Calculated properties

With r2SCAN+SOC, we obtain for Al4N2AsSb [Pmm2] (+1% biaxial strain in the (100) plane) a density of states within about 0.2 eV of the Fermi level of 0.183 states/eV per atom.
Calculations on LaCuZnGe2 [I-4m2] with WC yield a density of states within about 0.2 eV of the Fermi level of 0.428 states/eV per atom.
Calculations on TaCrW2C3 [R3m] (at 6 GPa) with MGGAC yield a density of states within about 0.2 eV of the Fermi level of 0.505 states/eV per atom.
With r²SCAN, we obtain for SrRhBr6 [R-3m] a density of states within about 0.2 eV of the Fermi level of 0.722 states/eV per atom, a spin polarisation near the Fermi level of -92.16 % and a largest spin moment on one atom of 0.513 μB.
Calculations on TaNbAsBi [Cm] with WC yield a density of states within about 0.2 eV of the Fermi level of 0.266 states/eV per atom.
With GGA-PBEsol, we obtain for Ni6In [R-3] a density of states within about 0.2 eV of the Fermi level of 1.564 states/eV per atom, a spin polarisation near the Fermi level of -58.57 % and a largest spin moment on one atom of 0.397 μB.
With vdW-DF2, we obtain for FeCo3Ge [Cmcm] (at 4 GPa) a density of states within about 0.2 eV of the Fermi level of 0.769 states/eV per atom, a spin polarisation near the Fermi level of -38.45 % and a largest spin moment on one atom of 2.610 μB.
Calculations on TaNbPd [P4/nmm] (-4.5% biaxial strain in the (001) plane, other dimensions held) with GGA-PBEsol yield a density of states within about 0.2 eV of the Fermi level of 0.668 states/eV per atom, an energy relative to the unstrained cell of 113.0 meV/atom and a mean in-plane stress, positive in tension of -26.62 GPa.